monoclinic KEuSiS₄ [P2₁]
functional: r2SCAN0
magnetic moment: 0.86 μB per atom

zircon-type GdVO₄
functional: HSE06+D3
remark: in its own antiferromagnetic order
magnetic moment: 0.00 μB per atom

Ba3NiSb2O9 [P63mc]
functional: B3LYP
remark: in its own antiferromagnetic order
magnetic moment: 0.00 μB per atom

orthorhombic TiOBr [Pmmn]
functional: LAK
remark: in its own antiferromagnetic order
magnetic moment: 0.00 μB per atom

chalcopyrite CuFeS₂
functional: PBE
remark: in its own antiferromagnetic order
magnetic moment: 0.00 μB per atom

orthorhombic LiEuPSe₄ [Ama2]
functional: RPBE
remark: it relaxed far from the starting structure; in its own antiferromagnetic order
magnetic moment: 0.00 μB per atom

tetragonal CsO2 [I4/mmm]
functional: HSE06+D3
remark: in its own antiferromagnetic order
magnetic moment: 0.00 μB per atom

A15 Nb₃Al
functional: B3LYP
magnetic moment: 0.00 μB per atom

monoclinic Eu₂W₃O₁₂ [C2/c]
functional: PBE+U
magnetic moment: 0.71 μB per atom

cubic NbFeSb [F4̄3m]
functional: PBE0
magnetic moment: 0.00 μB per atom

monoclinic KYbSiS₄ [P2₁]
functional: rVV10
magnetic moment: 0.14 μB per atom

V2GeC [P63/mmc]
functional: SCAN
magnetic moment: 0.00 μB per atom

UAl3 [Pm-3m]
functional: revPBE+D3
remark: in its own antiferromagnetic order
magnetic moment: 0.00 μB per atom

orthorhombic BaTm₂CuO₅ [Pnma]
functional: LDA
remark: in its own antiferromagnetic order; 4f moments left out
magnetic moment: 0.00 μB per atom

HoMnO3 [P63cm]
functional: LAK
remark: 4f moments left out
magnetic moment: 0.27 μB per atom

tetragonal Fe₂B [I4/mcm]
functional: HSE06
magnetic moment: 1.81 μB per atom
experiment: saturation moment per atom 1.27 μB (extrapolated to 0 K)